Calculated properties

Q: What does DFT-r2SCAN give for C on O's site near the interface of amorphous SiO2 on amorphous InGaZnO4 (1.2 Å into the amorphous SiO2 from interface 1) (remark: one site in one model; one charge is only metastable; includes a wider rearrangement of the stack; the same calculation in HSE06 missed its lab check)?
A: The transition level above valence band of amorphous InGaZnO4 (+2/+1) is 3.25 eV and the transition level above valence band of amorphous InGaZnO4 (+2/-1) is 2.06 eV.